Calculated properties

Janus SnSSe by optB88-vdW => volume per atom 25 A^3/atom
AuNi2Ti (#225) by EAM (force field) => volume per atom 14 A^3/atom
Al3P2As (#156), +1% axial strain in the [0001] direction by PBEsol => volume per atom 21 A^3/atom
Ga2In6Te7S (#38) by r2SCAN => volume per atom 31 A^3/atom